Calculations on Sr on the K site (Sr_K) in CoKO2 (Cmme) (1 in 8) with DFT-PBEsol (remark: doubtful) yield a total spin moment m_s of the cell of 0.159 μB and a highest spin magnetic moment among all atomic sites of 2.510 μB.